Computed values

Crystal, Space group, Case, Method, Substitutional energy [eV]
In4AlP3Sb2, Cm, "Si substitutional on Sb (next to 3 Al and 1 In), 1 in 6", r2SCAN, 1.2
MgZn2O3, P63mc, "Ni substituting for Zn (site 1 of 2), 1 in 12", PBEsol, 2.5